[r2SCAN] cubic Tb₄MgIr (F4̄3m, #216), 193Ir nuclear gamma resonance (NGR) spectrum: Ir Mössbauer ΔEQ = 4.38 mm/s, iridium electric field gradient (Vzz) = 28.4 ×10²¹ V/m², asymmetry parameter of the electric field gradient at Ir = 0.00
[r2SCAN+rVV10] triclinic CsAg₂AuBr₈ (P1̄, #2): gold electric field gradient (Vzz) = 4.76 ×10²¹ V/m², asymmetry parameter of the electric field gradient at Au = 0.77, magnitude of CQ(Au) = 62.9 MHz, max. NQR freq. (Au) = 34.4 MHz